Computed values

tetragonal LiZnAsO4 in I-4; PET-OMat-S (machine-learned potential); elastic modulus C44 36.04 GPa
tetragonal lead titanium tantalum oxide (Pb2TiTaO6) in P4/mmm; MACE-MPA-0 (machine-learned potential); elastic modulus C44 65.07 GPa
trigonal Fe-Co-Ni compound Fe2CoNi in P3m1; EAM (force field); elastic modulus C44 39.09 GPa; Poisson's ratio (Hill) 0.362; vL (polycrystal) 4.806 km/s; aggregate shear-wave velocity VS 2.233 km/s; Debye temperature ΘD from the average sound velocity 333.2 K
trigonal In8N5P3 in P3m1; PET-OMat-S (machine-learned potential); elastic modulus C44 31.94 GPa; Poisson's ratio (Hill) 0.313; empirically predicted hardness HV 5.432 GPa; vL (polycrystal) 4.801 km/s; aggregate shear-wave velocity VS 2.504 km/s; Debye temperature ΘD from the average sound velocity 309.6 K
rhombohedral rubidium lutetium phosphide (Rb3Lu2P3) in R-3m; PET-OMAD-S (machine-learned potential); elastic modulus C44 1.94 GPa
rock salt TiN in Fm-3m; DFT (PBE); elastic modulus C44 161.8 GPa; Poisson's ratio (Hill) 0.229; vL (polycrystal) 9.927 km/s; aggregate shear-wave velocity VS 5.883 km/s; Debye temperature ΘD from the average sound velocity 912.6 K; vs observed: C44 = 163 GPa (cubic), Poisson's ratio = 0.222 (ceramic, hot isostatically pressed at 180 MPa, about 99.3% dense, vibrating discs), longitudinal speed of sound = 9.4 km/s (Brillouin scattering), transverse speed of sound = 5.72 km/s (Brillouin scattering), Debye temperature = 636 K (B1, calorimetric, computed per mole of metal atoms only, low-temperature specific heat)
rhombohedral TiNbCSi in R3m; SevenNet-l3i5 (machine-learned potential); elastic modulus C44 79.31 GPa
rock salt ScSb in Fm-3m; DFT (PBEsol); elastic modulus C44 24.26 GPa; Poisson's ratio (Hill) 0.279; vL (polycrystal) 4.731 km/s; aggregate shear-wave velocity VS 2.619 km/s; Debye temperature ΘD from the average sound velocity 298.8 K
trigonal tungsten aluminum nitride (WAlN2) in P3m1; MACE-MPA-0 (machine-learned potential); elastic modulus C44 71.83 GPa; Poisson's ratio (Hill) 0.355; vL (polycrystal) 6.063 km/s; aggregate shear-wave velocity VS 2.874 km/s; Debye temperature ΘD from the average sound velocity 431.0 K
rhombohedral potassium lutetium fluoride (KLuF4) in R-3m; PET-MAD-S 1.6 (machine-learned potential); elastic modulus C44 31.44 GPa; Poisson's ratio (Hill) 0.280; vL (polycrystal) 4.372 km/s; aggregate shear-wave velocity VS 2.419 km/s; Debye temperature ΘD from the average sound velocity 323.4 K
cubic Li-Rh-In compound LiRhIn2 in Fm-3m; DFT (LDA); elastic modulus C44 76.33 GPa; Poisson's ratio (Hill) 0.330; vL (polycrystal) 4.445 km/s; aggregate shear-wave velocity VS 2.240 km/s; Debye temperature ΘD from the average sound velocity 295.1 K
wurtzite BeTe in P63mc; PET-OMAD-S (machine-learned potential); elastic modulus C44 34.65 GPa
tetragonal vanadium tantalum molybdenum silicide (VTa2MoSi8) in P4/mmm; PET-OMat-S (machine-learned potential); elastic modulus C44 170.9 GPa
rhombohedral B2NP in R3m; PET-OMat-S (machine-learned potential); elastic modulus C44 185.8 GPa; Poisson's ratio (Hill) 0.163; empirically predicted hardness HV 28.33 GPa; vL (polycrystal) 12.18 km/s; aggregate shear-wave velocity VS 7.729 km/s; Debye temperature ΘD from the average sound velocity 1226 K
hexagonal Ta-Cu compound TaCu in P-6m2; PET-OMat-S (machine-learned potential); elastic modulus C44 55.19 GPa
tetragonal Ti-W-Co compound TiWCo2 in P4/mmm; PET-OMat-S (machine-learned potential); elastic modulus C44 78.57 GPa; Poisson's ratio (Hill) 0.379; vL (polycrystal) 5.086 km/s; aggregate shear-wave velocity VS 2.248 km/s; Debye temperature ΘD from the average sound velocity 320.7 K
trigonal yttrium indium nitride (YIn2N3) in P-3m1; PET-MAD-S 1.6+D3(BJ) (machine-learned potential); elastic modulus C44 86.52 GPa; Poisson's ratio (Hill) 0.257; vL (polycrystal) 6.329 km/s; aggregate shear-wave velocity VS 3.621 km/s; Debye temperature ΘD from the average sound velocity 509.1 K
SrNdV2O5 in P4/mmm; PET-OMat-S (machine-learned potential); elastic modulus C44 47.27 GPa; Poisson's ratio (Hill) 0.327; vL (polycrystal) 5.993 km/s; aggregate shear-wave velocity VS 3.037 km/s; Debye temperature ΘD from the average sound velocity 427.6 K
trigonal Ni-Pt-Cu compound NiPtCu in P3m1; PET-OMat-S (machine-learned potential); elastic modulus C44 60.81 GPa; Poisson's ratio (Hill) 0.318; vL (polycrystal) 4.696 km/s; aggregate shear-wave velocity VS 2.425 km/s; Debye temperature ΘD from the average sound velocity 343.8 K
rhombohedral W-Ni compound WNi in R-3m; SevenNet-l3i5 (machine-learned potential) (remark: doubtful: the cell is unstable against strain in DFT); elastic modulus C44 87.71 GPa
trigonal GaIn2PAs2 in P3m1; PET-OMAD-S (machine-learned potential); elastic modulus C44 25.26 GPa; Poisson's ratio (Hill) 0.290; empirically predicted hardness HV 4.394 GPa; vL (polycrystal) 4.339 km/s; aggregate shear-wave velocity VS 2.361 km/s; Debye temperature ΘD from the average sound velocity 266.5 K
RuNiGe2 in P4/mmm; SevenNet-l3i5 (machine-learned potential); elastic modulus C44 21.10 GPa; Poisson's ratio (Hill) 0.438; vL (polycrystal) 4.520 km/s; aggregate shear-wave velocity VS 1.502 km/s; Debye temperature ΘD from the average sound velocity 214.7 K
beta-AuCd; BLYP; elastic modulus C44 36.78 GPa; Poisson's ratio (Hill) 0.442; vs observed: C44 = 43.9 GPa (bcc, single crystal, ordered)
TiNiCoAl in P4mm; MACE-MPA-0 (machine-learned potential); elastic modulus C44 91.14 GPa; Poisson's ratio (Hill) 0.330
hexagonal AlBNAs in P-6m2; PET-MAD-S 1.6+D3(BJ) (machine-learned potential) (remark: doubtful: it relaxed to a cell whose proportions differ from the given one's by over 8%); elastic modulus C44 4.08 GPa; Poisson's ratio (Hill) 0.261
rhombohedral InBGaAl2As5 in R3m; PET-OMAD-S (machine-learned potential); elastic modulus C44 31.53 GPa
trigonal magnesium cadmium mercury selenide (MgCdHgSe3) in P3m1; PET-MAD-S 1.6 (machine-learned potential); elastic modulus C44 13.91 GPa; Poisson's ratio (Hill) 0.354; vL (polycrystal) 3.484 km/s; aggregate shear-wave velocity VS 1.656 km/s; Debye temperature ΘD from the average sound velocity 181.9 K
NaAgSe in P4/nmm; DFT (LDA) (remark: doubtful); elastic modulus C44 17.28 GPa; Poisson's ratio (Hill) 0.321; vL (polycrystal) 3.545 km/s; aggregate shear-wave velocity VS 1.821 km/s; Debye temperature ΘD from the average sound velocity 223.0 K
cubic Sc-Mg compound ScMg in Pm-3m, keeping the CeMg lattice; DFT (PBE); elastic modulus C44 33.65 GPa; Poisson's ratio (Hill) 0.182
rhombohedral magnesium tin nitride (MgSnN2) in R3m; PET-OMAD-S (machine-learned potential); elastic modulus C44 45.39 GPa
CuAlO2 in P3m1; SevenNet-0 (machine-learned potential); elastic modulus C44 13.33 GPa
tetragonal ordered HgSe0.25Te0.75 in P-4m2; DFT (PBEsol); elastic modulus C44 19.78 GPa; Poisson's ratio (Hill) 0.360; vL (polycrystal) 2.801 km/s; aggregate shear-wave velocity VS 1.312 km/s; Debye temperature ΘD from the average sound velocity 136.8 K